A substitutional S impurity at the O site (S_O) (next to 4 La) in La₆MoO₁₂ (space group R3̄, No. 148) (1 in every 24 substituted) was studied in HSE06 hybrid DFT, where its computed widest gap near the Fermi level equals 3.463 eV and its computed gap between filled and empty levels equals 3.463 eV.
Within HSE06 hybrid DFT, CdZn₂Se₃(101̄0) surface (space group P31m, No. 157) (12.2 Å slab) is found to have a mean distance to the nearest neighbour of 2.466 Å, a distance between the film's outermost nuclei of 10.66 Å and a shortest distance between two atoms of 2.390 Å.
Within SG4, SrNiGe₃ (space group I4mm, No. 107) is found to have a density of states within about 0.4 eV of the Fermi level of 0.339 states/eV per atom.
Within HSE06 hybrid DFT, the (110) surface of MgScHfFe (space group P4mm) (10.8 Å film) (remark: doubtful: it includes the strain energy of another functional's geometry) is found to have a surface energy of 1.46 J/m2.